Calculated properties

Ca₄Au₃As (I4/mmm) | DFT-r2SCAN | ħω_p 4.36 eV | Fermi velocity v_F (rms) 6.16 ×10⁵ m/s | electrical resistivity times electron MFP 17.6 ×10⁻¹⁶ Ω m² | ħω_p,min 4.30 eV | largest principal value of ω_p 4.47 eV | ρλ product along the best axis 15.9 ×10⁻¹⁶ Ω m²
BaSr₂AlO (P4/mmm) | r2SCAN+rVV10 | ħω_p 1.64 eV | Fermi velocity v_F (rms) 2.45 ×10⁵ m/s | electrical resistivity times electron MFP 51.7 ×10⁻¹⁶ Ω m² | ħω_p,min 1.46 eV | largest principal value of ω_p 1.94 eV | ρλ product along the best axis 38.4 ×10⁻¹⁶ Ω m²
HfAg4 (I4/m) | DFT-r2SCAN | ħω_p 3.58 eV | Fermi velocity v_F (rms) 6.31 ×10⁵ m/s | electrical resistivity times electron MFP 26.1 ×10⁻¹⁶ Ω m² | ħω_p,min 3.28 eV | largest principal value of ω_p 4.11 eV | ρλ product along the best axis 20.2 ×10⁻¹⁶ Ω m²
Pd₄PtAu₄ (I4/mmm) | DFT-r2SCAN | ħω_p 5.90 eV | Fermi velocity v_F (rms) 6.34 ×10⁵ m/s | electrical resistivity times electron MFP 10.0 ×10⁻¹⁶ Ω m² | ħω_p,min 5.74 eV | largest principal value of ω_p 6.22 eV | ρλ product along the best axis 8.65 ×10⁻¹⁶ Ω m²
La8RuRh2Pt (P2/m) | DFT-r2SCAN | ħω_p 2.48 eV | Fermi velocity v_F (rms) 3.01 ×10⁵ m/s | electrical resistivity times electron MFP 25.8 ×10⁻¹⁶ Ω m² | ħω_p,min 2.38 eV | largest principal value of ω_p 2.65 eV | ρλ product along the best axis 23.0 ×10⁻¹⁶ Ω m²
MgVPt2 (P4/mmm) | DFT-r2SCAN | ħω_p 3.58 eV | Fermi velocity v_F (rms) 4.23 ×10⁵ m/s | electrical resistivity times electron MFP 18.0 ×10⁻¹⁶ Ω m² | ħω_p,min 3.44 eV | largest principal value of ω_p 3.65 eV | ρλ product along the best axis 17.4 ×10⁻¹⁶ Ω m²
Sc₂ZrAlO (P4/mmm) | DFT-r2SCAN | ħω_p 3.79 eV | Fermi velocity v_F (rms) 4.01 ×10⁵ m/s | electrical resistivity times electron MFP 14.2 ×10⁻¹⁶ Ω m²
V₂MoPd₉ (P4/mmm) | DFT-r2SCAN | ħω_p 3.16 eV | Fermi velocity v_F (rms) 3.02 ×10⁵ m/s | electrical resistivity times electron MFP 16.1 ×10⁻¹⁶ Ω m² | ħω_p,min 3.13 eV | largest principal value of ω_p 3.18 eV | ρλ product along the best axis 15.8 ×10⁻¹⁶ Ω m²